DFT results

zinc monoxide, sodium–sodium complex (Na_Zn–Na_Zn), charge -1, spin 1/2, about Cs symmetry, nucleus: Zn with 4 O at 1.92 to 1.99 Å, 3.08 Å from the atom with the most spin by r²SCAN on HSE06 geometries => quadrupole coupling eQVzz/h of ⁶⁷Zn -7.58 MHz, net spin on the atom (in its Voronoi cell) 0.002 electrons
monoclinic gallium sesquioxide, magnesium–zinc complex (Mg_Ga–Zn_Ga), charge 0, spin 1, on the Ga site with 4 O at a mean 1.84 Å and the Ga site with 6 O at a mean 2.00 Å, about C1 symmetry, nucleus: Zn with 4 O at 1.86 to 2.01 Å, part of the defect, 1.98 Å from the atom with the most spin by r²SCAN on HSE06 geometries (remark: the ground state is unsure) => quadrupole coupling eQVzz/h of ⁶⁷Zn -25.9 MHz, net spin on the atom (in its Voronoi cell) 0.021 electrons